{"formula": "Ca2Au3In intermetallic", "sg": "Imm2, orthorhombic", "xc": "r2SCAN", "imaginary part of the interband dielectric function at 3 eV": 5.3, "imaginary part of the interband dielectric function at 5 eV": 4.9}
{"formula": "CaRhPdP2", "sg": "I-4m2", "xc": "r2SCAN", "imaginary part of the interband dielectric function at 0.5 eV": 32, "imaginary part of the interband dielectric function at 0.75 eV": 21, "imaginary part of the interband dielectric function at 1 eV": 24, "imaginary part of the interband dielectric function at 1.25 eV": 20, "imaginary part of the interband dielectric function at 1.5 eV": 20, "imaginary part of the interband dielectric function at 2 eV": 14}
{"formula": "Ca4MgTa3N8", "sg": "R-3m", "xc": "r2SCAN", "imaginary part of the interband dielectric function at 3 eV": 5.8, "imaginary part of the interband dielectric function at 5 eV": 3.7}
{"formula": "Sr3Ga9Al2 intermetallic", "sg": "Immm, orthorhombic", "xc": "r2SCAN", "imaginary part of the interband dielectric function at 0.5 eV": 81, "imaginary part of the interband dielectric function at 0.75 eV": 42, "imaginary part of the interband dielectric function at 1 eV": 30, "imaginary part of the interband dielectric function at 1.25 eV": 26, "imaginary part of the interband dielectric function at 1.5 eV": 26, "imaginary part of the interband dielectric function at 2 eV": 31}
{"formula": "strontium manganese iridium oxide (Sr3Mn2IrO9)", "sg": "P-3m1, trigonal", "xc": "r2SCAN+U", "imaginary part of the interband dielectric function at 3 eV": 3.6, "imaginary part of the interband dielectric function at 5 eV": 2.6}
{"formula": "Ca2Cu7Ga3 intermetallic", "sg": "P2/m, monoclinic", "xc": "r2SCAN", "imaginary part of the interband dielectric function at 3 eV": 7.2, "imaginary part of the interband dielectric function at 5 eV": 6.4}
{"formula": "titanium copper tin nitride (Ti4CuSnN2)", "sg": "P-6m2, hexagonal", "xc": "r2SCAN", "imaginary part of the interband dielectric function at 0.5 eV": 66, "imaginary part of the interband dielectric function at 0.75 eV": 70, "imaginary part of the interband dielectric function at 1 eV": 58, "imaginary part of the interband dielectric function at 1.25 eV": 32, "imaginary part of the interband dielectric function at 1.5 eV": 20, "imaginary part of the interband dielectric function at 2 eV": 21}
{"formula": "La2C2Bi", "sg": "C2/c, monoclinic", "xc": "r2SCAN", "imaginary part of the interband dielectric function at 3 eV": 8.2, "imaginary part of the interband dielectric function at 5 eV": 6.0}
{"formula": "Sr6Ag5Ga intermetallic", "sg": "Immm, orthorhombic", "xc": "r2SCAN", "imaginary part of the interband dielectric function at 0.5 eV": 77, "imaginary part of the interband dielectric function at 0.75 eV": 35, "imaginary part of the interband dielectric function at 1 eV": 14, "imaginary part of the interband dielectric function at 1.25 eV": 9.5, "imaginary part of the interband dielectric function at 1.5 eV": 5.4, "imaginary part of the interband dielectric function at 2 eV": 6.3}
{"formula": "barium lanthanum sulfide (Ba5La3S8)", "sg": "R-3m, rhombohedral", "xc": "r2SCAN+rVV10", "imaginary part of the interband dielectric function at 3 eV": 0.15, "imaginary part of the interband dielectric function at 5 eV": 4.7}
{"formula": "Nb6FeAl2 intermetallic", "sg": "P-62m, hexagonal", "xc": "r2SCAN", "imaginary part of the interband dielectric function at 0.5 eV": 66, "imaginary part of the interband dielectric function at 0.75 eV": 53, "imaginary part of the interband dielectric function at 1 eV": 38, "imaginary part of the interband dielectric function at 1.25 eV": 35, "imaginary part of the interband dielectric function at 1.5 eV": 33, "imaginary part of the interband dielectric function at 2 eV": 26}
{"formula": "YSbOSe2", "sg": "P4/nmm, tetragonal", "xc": "r2SCAN+rVV10", "imaginary part of the interband dielectric function at 3 eV": 5.0, "imaginary part of the interband dielectric function at 5 eV": 5.3}
{"formula": "Zr2MoIn intermetallic", "sg": "P4/mmm, tetragonal", "xc": "r2SCAN", "imaginary part of the interband dielectric function at 0.5 eV": 33, "imaginary part of the interband dielectric function at 0.75 eV": 32, "imaginary part of the interband dielectric function at 1 eV": 26, "imaginary part of the interband dielectric function at 1.25 eV": 21, "imaginary part of the interband dielectric function at 1.5 eV": 22, "imaginary part of the interband dielectric function at 2 eV": 22}
{"formula": "CoIr2 intermetallic", "sg": "I4/mmm, tetragonal", "xc": "r2SCAN", "imaginary part of the interband dielectric function at 0.5 eV": 177, "imaginary part of the interband dielectric function at 0.75 eV": 132, "imaginary part of the interband dielectric function at 1 eV": 85, "imaginary part of the interband dielectric function at 1.25 eV": 60, "imaginary part of the interband dielectric function at 1.5 eV": 48, "imaginary part of the interband dielectric function at 2 eV": 35}
{"formula": "Mg2Zn2Sn intermetallic", "sg": "Cmmm, orthorhombic", "xc": "r2SCAN", "imaginary part of the interband dielectric function at 3 eV": 11, "imaginary part of the interband dielectric function at 5 eV": 2.3}
{"formula": "Ca3RhCu intermetallic", "sg": "Pmmn, orthorhombic", "xc": "r2SCAN", "imaginary part of the interband dielectric function at 3 eV": 7.9, "imaginary part of the interband dielectric function at 5 eV": 3.0}
{"formula": "Ti3Ta4Nb4 intermetallic", "sg": "C2/m, monoclinic", "xc": "r2SCAN", "imaginary part of the interband dielectric function at 0.5 eV": 139, "imaginary part of the interband dielectric function at 0.75 eV": 76, "imaginary part of the interband dielectric function at 1 eV": 44, "imaginary part of the interband dielectric function at 1.25 eV": 26, "imaginary part of the interband dielectric function at 1.5 eV": 17, "imaginary part of the interband dielectric function at 2 eV": 12}
{"formula": "calcium magnesium silicide (Ca2Mg3Si4)", "sg": "C2/m, monoclinic", "xc": "r2SCAN", "imaginary part of the interband dielectric function at 3 eV": 17, "imaginary part of the interband dielectric function at 5 eV": 7.0}
{"formula": "BaGe", "sg": "I41/amd", "xc": "r2SCAN", "imaginary part of the interband dielectric function at 0.5 eV": 14, "imaginary part of the interband dielectric function at 0.75 eV": 15, "imaginary part of the interband dielectric function at 1 eV": 7.8, "imaginary part of the interband dielectric function at 1.25 eV": 5.8, "imaginary part of the interband dielectric function at 1.5 eV": 8.3, "imaginary part of the interband dielectric function at 2 eV": 13}
{"formula": "HfNiPdIn intermetallic", "sg": "F-43m, cubic", "xc": "r2SCAN", "imaginary part of the interband dielectric function at 3 eV": 11, "imaginary part of the interband dielectric function at 5 eV": 11}
{"formula": "Rh3Al intermetallic", "sg": "I4/mmm, tetragonal", "xc": "r2SCAN", "imaginary part of the interband dielectric function at 3 eV": 22, "imaginary part of the interband dielectric function at 5 eV": 5.6}
{"formula": "palladium gallium telluride (Pd8Ga2Te)", "sg": "C2/m, monoclinic", "xc": "r2SCAN", "imaginary part of the interband dielectric function at 3 eV": 11, "imaginary part of the interband dielectric function at 5 eV": 5.9}
{"formula": "BaSrSn6 intermetallic", "sg": "R-3m, rhombohedral", "xc": "r2SCAN", "imaginary part of the interband dielectric function at 3 eV": 11, "imaginary part of the interband dielectric function at 5 eV": 5.3}
{"formula": "Cu3Au8Al2 intermetallic", "sg": "C2/m, monoclinic", "xc": "r2SCAN", "imaginary part of the interband dielectric function at 3 eV": 11, "imaginary part of the interband dielectric function at 5 eV": 5.0}